## bulk ZnO (P63mc) in which titanium occupies 6.25% of the zinc positions (impurity density 2.6×10²¹ cm⁻³), neutral dopants in a periodic supercell, undoped r2SCAN lattice parameters, without SOC
HSE06 on r2SCAN geometries results
remark: not checked against measurements
mean energy of the second-lowest majority-spin Ti d level in the conduction band (above the valence band edge): 4.65 eV
bottom of the second-lowest majority-spin Ti d level in the conduction band (above the valence band edge): 4.61 eV
top of the second-lowest majority-spin Ti d level in the conduction band (above the valence band edge): 4.70 eV
filling of the second-lowest majority-spin Ti d level in the conduction band: 0.0 %
share on Ti of the second-lowest majority-spin Ti d level in the conduction band: 82 %